Computed values

| compound | symmetry | theory | remark | result |
|---|---|---|---|---|
| BaSn2S5 | Pccn | r²SCAN + SOC | - | undoped electrical conductivity over relaxation time at 900 K 2.8e-05 ×10¹⁸ per Ω m s |
| SrSnTa2O7 | I-4m2 | HSE06 + SOC | - | intrinsic σ/τ along the a axis at 600 K 3.3e-05 ×10¹⁸ per Ω m s |
| Bi3AsTe6 | R3m | r²SCAN + SOC | The undoped crystal's own electrons and holes change the coefficient by 10 μV/K or more up to 10¹⁹ per cm³ at 300 K, up to 10²⁰ at 600 K and up to 10²⁰ at 900 K, and the second set's often at heavier doping and lower temperature too. Those values, of which some even have their sign reversed, hang on the gap, and on giving electrons and holes the same relaxation time. r2SCAN usually makes a gap too narrow. HSE06 gives these bands a gap of 0.07 eV | intrinsic σ/τ along the a axis at 300 K 1.0 ×10¹⁸ per Ω m s; σc/τ (undoped, 300 K) 0.26 ×10¹⁸ per Ω m s; σc/τ (undoped, 900 K) 2.1 ×10¹⁸ per Ω m s |
| orthorhombic Sr2Si | - | r²SCAN + SOC | The undoped crystal's own electrons and holes change the coefficient by 10 μV/K or more up to 10¹⁸ per cm³ at 600 K and up to 10¹⁹ at 900 K, and the second set's often at heavier doping and lower temperature too. Those values, of which some even have their sign reversed, hang on the gap, and on giving electrons and holes the same relaxation time. r2SCAN usually makes a gap too narrow | σc/τ (undoped, 300 K) 4.4e-06 ×10¹⁸ per Ω m s |
| BaSbSe2F | P-1 | r²SCAN + SOC | The undoped crystal's own electrons and holes change the coefficient by 10 μV/K or more up to 10¹⁸ per cm³ at 900 K, and the second set's often at heavier doping and lower temperature too. Those values hang on the gap, and on giving electrons and holes the same relaxation time. r2SCAN usually makes a gap too narrow. HSE06 gives these bands a gap of 1.77 eV | relaxation-time-normalized conductivity at 900 K (undoped, third-highest principal value) 2.1e-05 ×10¹⁸ per Ω m s |
| anti-K2NiF4-type Ca4Sb2O | - | HSE06 + SOC | - | undoped electrical conductivity over relaxation time at 600 K 7e-06 ×10¹⁸ per Ω m s |
| Cu2SnO3 | Imm2 | HSE06 + SOC | - | intrinsic σ/τ along the a axis at 300 K 15 ×10¹⁸ per Ω m s; intrinsic σ/τ along the a axis at 600 K 19 ×10¹⁸ per Ω m s; intrinsic σ/τ along the a axis at 900 K 24 ×10¹⁸ per Ω m s; undoped electrical conductivity over relaxation time along the b axis at 300 K 4.1 ×10¹⁸ per Ω m s; undoped electrical conductivity over relaxation time along the b axis at 600 K 6.7 ×10¹⁸ per Ω m s; undoped electrical conductivity over relaxation time along the b axis at 900 K 9.5 ×10¹⁸ per Ω m s |
| half-Heusler VCoSn | - | HSE06 + SOC | - | undoped electrical conductivity over relaxation time at 600 K 7.8e-05 ×10¹⁸ per Ω m s; undoped electrical conductivity over relaxation time at 900 K 0.0097 ×10¹⁸ per Ω m s |
| LiB6C | Amm2 | HSE06 + SOC | - | intrinsic σ/τ along the a axis at 900 K 1.1e-05 ×10¹⁸ per Ω m s; undoped electrical conductivity over relaxation time along the b axis at 900 K 4.7e-06 ×10¹⁸ per Ω m s; σc/τ (undoped, 900 K) 9.4e-06 ×10¹⁸ per Ω m s |
| AuI | P4_2/ncm | HSE06 + SOC | - | undoped electrical conductivity over relaxation time at 900 K 4.4e-05 ×10¹⁸ per Ω m s |
| ZrSe2 | P6_3mc | r²SCAN + SOC | The undoped crystal's own electrons and holes change the coefficient by 10 μV/K or more up to 10¹⁸ per cm³ at 600 K and up to 10¹⁹ at 900 K, and the second set's often at heavier doping and lower temperature too. Those values hang on the gap, and on giving electrons and holes the same relaxation time. r2SCAN usually makes a gap too narrow. HSE06 gives these bands a gap of 0.92 eV | undoped electrical conductivity over relaxation time at 300 K 4.3e-05 ×10¹⁸ per Ω m s |
| Ba2SrBN3 | P4/mmm | HSE06 + SOC | - | intrinsic σ/τ along the a axis at 900 K 0.00016 ×10¹⁸ per Ω m s; σc/τ (undoped, 900 K) 0.00013 ×10¹⁸ per Ω m s |
| La2Zr2O5Se2 | I4/mmm | r²SCAN + SOC | - | undoped electrical conductivity over relaxation time at 900 K 1.8e-05 ×10¹⁸ per Ω m s |
| LaInS3 | Pnma | r²SCAN + SOC | The undoped crystal's own electrons and holes change the coefficient by 10 μV/K or more up to 10¹⁸ per cm³ at 900 K, and the second set's often at heavier doping and lower temperature too. Those values hang on the gap, and on giving electrons and holes the same relaxation time. r2SCAN usually makes a gap too narrow. HSE06 gives these bands a gap of 1.79 eV | undoped electrical conductivity over relaxation time at 600 K 2.8e-05 ×10¹⁸ per Ω m s |
| ScSbTe3 | Pnma | r²SCAN + SOC | The undoped crystal's own electrons and holes change the coefficient by 10 μV/K or more up to 10¹⁸ per cm³ at 600 K and up to 10¹⁹ at 900 K, and the second set's often at heavier doping and lower temperature too. Those values hang on the gap, and on giving electrons and holes the same relaxation time. r2SCAN usually makes a gap too narrow. HSE06 gives these bands a gap of 0.95 eV | σc/τ (undoped, 300 K) 1.6e-06 ×10¹⁸ per Ω m s |
| SbS | P-3m1 | r²SCAN + SOC | The undoped crystal's own electrons and holes change the coefficient by 10 μV/K or more up to 10²⁰ per cm³ at 300 K, up to 10²⁰ at 600 K and up to 10²⁰ at 900 K, and the second set's often at heavier doping and lower temperature too. Those values, of which some even have their sign reversed, hang on the gap, and on giving electrons and holes the same relaxation time. r2SCAN usually makes a gap too narrow. HSE06 gives these bands a gap of 0.05 eV | σc/τ (undoped, 300 K) 0.15 ×10¹⁸ per Ω m s; σc/τ (undoped, 600 K) 0.27 ×10¹⁸ per Ω m s; σc/τ (undoped, 900 K) 0.48 ×10¹⁸ per Ω m s |